Calculated properties

Within DFT (LDA), orthorhombic Sc₃Nb₃Rh₄In₆ (No. 38) is found to have a density of states N(E) averaged over approximately EF ± 0.4 eV of 0.621 states/eV per atom.

Within DFT-PBEsol, tetragonal Sr₃Cu₂Fe₂O₅S₂ (No. 139) (under biaxial strain of +2% in the (001) plane) is found to have a density of states N(E) averaged over approximately EF ± 0.4 eV of 0.318 states/eV per atom, a spin polarisation of the electronic states near the Fermi level of -24.59 %, a largest local spin magnetic moment μ_spin of 3.144 μB, a total energy per atom referenced to zero strain of 6.526 meV atom⁻¹ and a mean in-plane stress (negative in compression) of 3.903 GPa.

Sc2Ge2Se7 (C2/m) was studied in DFT-r2SCAN, where its density of states N(E) averaged over approximately EF ± 0.4 eV equals 0.163 states/eV per atom.

Ti2NbMoSe8 (Cm) (+1.5% biaxial strain in the (100) plane) was studied in DFT-HSE06, where its density of states N(E) averaged over approximately EF ± 0.4 eV equals 0.172 states/eV per atom, its spin polarisation of the electronic states near the Fermi level equals 12.47 % and its largest local spin magnetic moment μ_spin equals 0.529 μB.

tetragonal BaLa₅S₈ (No. 82) was studied in DFT-HSE06, where its density of states N(E) averaged over approximately EF ± 0.4 eV equals 0.477 states/eV per atom.

tetragonal Ta₂Ir₅RuSi₄ (No. 139) was studied in HISS, where its density of states N(E) averaged over approximately EF ± 0.4 eV equals 0.207 states/eV per atom.

Within r2SCAN-L, cubic Rb₂MnFeC₆N₆ (No. 225) is found to have a density of states N(E) averaged over approximately EF ± 0.4 eV of 0.257 states/eV per atom, a spin polarisation of the electronic states near the Fermi level of -99.05 % and a largest local spin magnetic moment μ_spin of 0.936 μB.

monoclinic Pb₅Si₄C₃ (No. 6) (under an applied pressure of 0.5 GPa) was studied in DFT-PBEsol, where its density of states N(E) averaged over approximately EF ± 0.4 eV equals 0.276 states/eV per atom.